Computed values

The v_O-Ca_Hf associate in monoclinic HfO2 (P21/c, #14) (charge -1, spin 1/2, on the O site with 3 Hf at a mean 2.08 Å, about C1 symmetry, nucleus: Ca with 6 O at 2.18 to 2.35 Å, part of the defect, 4.01 Å from the atom with the most spin) was studied in DD-PBE0 on HSE06 geometries, where its ⁴³Ca quadrupolar coupling constant CQ equals -4.80 MHz and its Voronoi atomic spin population ρ equals 0.125 electrons.